First-principles data

1. MgPd (R-3m): WC density of states N(E) averaged over approximately EF ± 0.2 eV 0.372 states/eV per atom, ΔE relative to the CsCl-type structure 214.9 meV/atom
2. Ni2PdPt (I4/mmm): SCAN density of states N(E) averaged over approximately EF ± 0.2 eV 1.015 states/eV per atom, average vF 3.498 10⁵ m/s, degree of spin polarisation around EF -64.07 %, maximum local spin moment 0.995 Bohr magnetons
3. InAuAsCl (P3m1): rev-vdW-DF2 density of states N(E) averaged over approximately EF ± 0.2 eV 0.469 states/eV per atom
4. Ge2C (I4/mmm): optB88-vdW (remark: doubtful) density of states N(E) averaged over approximately EF ± 0.2 eV 0.421 states/eV per atom